First-principles data

a-HfO2 with a surface OH coverage of 6.7 per nm², (cyclopentadienyl)trimethoxohafnium adsorbed on a full inhibitor layer of (dimethylamino)trimethylsilane (bound by SiMe3(NMe2) + H* → SiC3H9* + C2H7N; 2.5 per nm²), cell footprint 1.19 nm² by transition-state theory on r2SCAN+rVV10 (remark: not checked against measurements; one patch of a glass that a learned potential made; with estimated vibrations) => Arrhenius activation energy of molecular desorption (250 °C) 0.79 eV, log10 of the prefactor of molecular desorption in s⁻¹ (250 °C) 18.3, log10 of the rate constant of molecular desorption in s⁻¹ (150 °C) 8.9, log10 of the rate constant of molecular desorption in s⁻¹ (250 °C) 10.8, log10 of the rate constant of molecular desorption in s⁻¹ (350 °C) 12.0
clean (110) surface of tungsten, bis(ethylbenzene)molybdenum adsorbed on a full inhibitor layer of aniline (bound by aniline → C6H6N* + ½ H2; 2.7 per nm²), less one molecule per cell,, cell footprint 1.48 nm² by transition-state theory on rev-vdW-DF2//r2SCAN+rVV10 (remark: not checked against measurements; a structure isn't fully relaxed; crowded by its periodic images; with estimated vibrations) => Arrhenius activation energy of molecular desorption (250 °C) 0.80 eV, log10 of the rate constant of molecular desorption in s⁻¹ (150 °C) 8.9, log10 of the rate constant of molecular desorption in s⁻¹ (250 °C) 10.7, log10 of the rate constant of molecular desorption in s⁻¹ (350 °C) 12.0
amorphous SiO2 with 4.1 OH per nm², bis(1-dimethylamino-2-propoxo)copper adsorbed, 1.45 nm² cell by transition-state theory on rev-vdW-DF2//r2SCAN+rVV10 (remark: not checked against measurements; one patch of a glass that a learned potential made; the slab has a lower form) => Arrhenius activation energy of molecular desorption (250 °C) 1.88 eV, log10 of the rate constant of molecular desorption in s⁻¹ (150 °C) -2.4, log10 of the rate constant of molecular desorption in s⁻¹ (250 °C) 1.9, log10 of the rate constant of molecular desorption in s⁻¹ (350 °C) 4.8, log10 of the rate constant of molecular desorption in s⁻¹ (450 °C) 6.9
a-Al2O3 with a surface OH coverage of 7.2 per nm², bis(acetylacetonato)dioxomolybdenum adsorbed on a full inhibitor layer of (dimethylamino)trimethylsilane (bound by SiMe3(NMe2) + H* → SiC3H9* + C2H7N; 2.7 per nm²), cell footprint 1.11 nm² by transition-state theory on r2SCAN+rVV10 (remark: not checked against measurements; one patch of a glass that a learned potential made; the slab has a lower form; with estimated vibrations) => Arrhenius activation energy of molecular desorption (250 °C) 0.78 eV, log10 of the prefactor of molecular desorption in s⁻¹ (250 °C) 18.6, log10 of the rate constant of molecular desorption in s⁻¹ (150 °C) 9.2, log10 of the rate constant of molecular desorption in s⁻¹ (250 °C) 11.0, log10 of the rate constant of molecular desorption in s⁻¹ (350 °C) 12.2
wz-CoO(0001) with 5.7 bridging OH nm⁻², as a model of the native oxide on cobalt, tricarbonyl(trimethylenemethane)ruthenium adsorbed on a full inhibitor layer of 3-hexyne (bound by hexyne + H* → C6H11*; 2.8 per nm²), less one molecule per cell,, cell footprint 1.40 nm² by transition-state theory on HSE06-D3(BJ)//r2SCAN+rVV10 (remark: not checked against measurements; with estimated vibrations) => Arrhenius activation energy of molecular desorption (250 °C) 0.56 eV, log10 of the rate constant of molecular desorption in s⁻¹ (150 °C) 10.8, log10 of the rate constant of molecular desorption in s⁻¹ (250 °C) 12.1, log10 of the rate constant of molecular desorption in s⁻¹ (350 °C) 13.0
clean (10-10) surface of ruthenium, MoCl5 adsorbed on a full inhibitor layer of (dimethylamino)trimethylsilane (bound by SiMe3(NMe2) → SiC5H14N* + ½ H2; 2.2 per nm²), cell footprint 0.92 nm² by transition-state theory on optB88-vdW//r2SCAN+rVV10 (remark: not checked against measurements; its electronic state is in doubt; r2SCAN+rVV10's magnetism here may be an artefact; with estimated vibrations) => Arrhenius activation energy of molecular desorption (400 °C) 4.95 eV, log10 of the rate constant of molecular desorption in s⁻¹ (250 °C) -28.6, log10 of the rate constant of molecular desorption in s⁻¹ (400 °C) -18.0, log10 of the rate constant of molecular desorption in s⁻¹ (550 °C) -11.2
bare Cu(111), (1-ethyl-1,4-cyclohexadiene)(ethylbenzene)ruthenium adsorbed on a full inhibitor layer of acetylacetone (enol) (bound by Hacac → C5H7O2* + ½ H2; 2.7 per nm²), less one molecule per cell,, 1.48 nm² cell by transition-state theory on rev-vdW-DF2//r2SCAN+rVV10 (remark: not checked against measurements; the inhibitors move aside, over an unknown barrier; with estimated vibrations) => Arrhenius activation energy of molecular desorption (250 °C) 0.86 eV, log10 of the rate constant of molecular desorption in s⁻¹ (150 °C) 8.8, log10 of the rate constant of molecular desorption in s⁻¹ (250 °C) 10.8, log10 of the rate constant of molecular desorption in s⁻¹ (350 °C) 12.1
TiN(111) with NH adsorbed at full coverage in the would-be N positions of the next layer, (cyclopentadienyl)tris(dimethylamido)hafnium adsorbed, cell footprint 0.93 nm² by transition-state theory on optB88-vdW//r2SCAN+rVV10 (remark: not checked against measurements) => Arrhenius activation energy of molecular desorption (250 °C) 1.00 eV, log10 of the rate constant of molecular desorption in s⁻¹ (150 °C) 7.3, log10 of the rate constant of molecular desorption in s⁻¹ (250 °C) 9.6, log10 of the rate constant of molecular desorption in s⁻¹ (350 °C) 11.1, log10 of the rate constant of molecular desorption in s⁻¹ (450 °C) 12.2
Mo native oxide, modeled as a-MoO3 with 4.1 OH/nm², bis(ethylcyclopentadienyl)ruthenium adsorbed on a full inhibitor layer of (dimethylamino)trimethylsilane (bound by SiMe3(NMe2) + H* → SiC3H9* + C2H7N; 2.7 per nm²), less one molecule per cell,, cell footprint 1.46 nm² by transition-state theory on r2SCAN+rVV10 (remark: not checked against measurements; one patch of a glass that a learned potential made; with estimated vibrations) => Arrhenius activation energy of molecular desorption (250 °C) 1.01 eV, log10 of the prefactor of molecular desorption in s⁻¹ (250 °C) 18.2, log10 of the rate constant of molecular desorption in s⁻¹ (150 °C) 6.2, log10 of the rate constant of molecular desorption in s⁻¹ (250 °C) 8.5, log10 of the rate constant of molecular desorption in s⁻¹ (350 °C) 10.1
clean (111) surface of platinum, MoCl5 adsorbed on a full inhibitor layer of butylphosphonic acid (bound by BuPO3H2 → PC4H10O3* + ½ H2; 4.8 per nm²), less one molecule per cell,, cell footprint 1.67 nm² by transition-state theory on rev-vdW-DF2//r2SCAN+rVV10 (remark: not checked against measurements; the reference layer relaxed to a lower form; with estimated vibrations) => Arrhenius activation energy of molecular desorption (400 °C) 1.28 eV, log10 of the rate constant of molecular desorption in s⁻¹ (250 °C) 5.8, log10 of the rate constant of molecular desorption in s⁻¹ (400 °C) 8.6, log10 of the rate constant of molecular desorption in s⁻¹ (550 °C) 10.3
amorphous Si3N4 with 4.3 NH2 and 4.3 NH per nm², tetrakis(dimethylamido)hafnium adsorbed on a full inhibitor layer of 1,2-ethanedithiol (bound by ethanedithiol + NH2* → C2H5S2* + NH3; 3.4 per nm²), less one molecule per cell,, 1.16 nm² cell by transition-state theory on ωB97M-V//r2SCAN+rVV10 (remark: not checked against measurements; one patch of a glass that a learned potential made; the reference layer relaxed to a lower form; the slab has a lower form; with estimated vibrations) => Arrhenius activation energy of molecular desorption (250 °C) 1.02 eV, log10 of the rate constant of molecular desorption in s⁻¹ (150 °C) 8.2, log10 of the rate constant of molecular desorption in s⁻¹ (250 °C) 10.5, log10 of the rate constant of molecular desorption in s⁻¹ (350 °C) 12.1
(2×1) oxygen-covered Mo(110) surface (½ ML in threefold sites), bis(ethylcyclopentadienyl)ruthenium adsorbed on a full inhibitor layer of aniline (bound by aniline → C6H6N* + ½ H2; 3.9 per nm²), less one molecule per cell,, cell footprint 1.82 nm² by transition-state theory on r2SCAN+rVV10 (remark: not checked against measurements; with estimated vibrations) => Arrhenius activation energy of molecular desorption (250 °C) 0.70 eV, log10 of the prefactor of molecular desorption in s⁻¹ (250 °C) 18.2, log10 of the rate constant of molecular desorption in s⁻¹ (150 °C) 9.9, log10 of the rate constant of molecular desorption in s⁻¹ (250 °C) 11.5, log10 of the rate constant of molecular desorption in s⁻¹ (350 °C) 12.6
bare Co(0001), H2O adsorbed on a full inhibitor layer of (dimethylamino)trimethylsilane (bound by SiMe3(NMe2) → SiC5H14N* + ½ H2; 2.0 per nm²), 1.47 nm² cell by transition-state theory on rev-vdW-DF2//r2SCAN+rVV10 (remark: r2SCAN+rVV10 missed its lab check on layers' densities and losses) => Arrhenius activation energy of molecular desorption (250 °C) 0.31 eV, log10 of the rate constant of molecular desorption in s⁻¹ (150 °C) 11.0, log10 of the rate constant of molecular desorption in s⁻¹ (250 °C) 11.7, log10 of the rate constant of molecular desorption in s⁻¹ (350 °C) 12.2, log10 of the rate constant of molecular desorption in s⁻¹ (450 °C) 12.5